{"compound": "Hf2SSe3", "space_group": "P3m1", "method": "rVV10", "remark": "doubtful: it includes the strain energy of another functional's geometry", "formation energy from the elements [eV per atom]": -1.40}
{"compound": "K₂MnHgF₆", "space_group": "No. 139", "method": "PBE+U", "lattice parameter a [Å]": 6.262, "lattice constant c [Å]": 8.841}
{"compound": "Li3Ga", "space_group": "Fm-3m", "system": "+1% uniaxial strain along [111], other dimensions held", "method": "DFT-LDA", "calculated band-gap energy [eV]": 0.00}
{"compound": "GaAlAsP", "space_group": "No. 6", "system": "-4.5% strain applied along the [010] axis", "method": "optB88-vdW", "hole effective mass mh* harmonically averaged over directions [m0]": 0.229}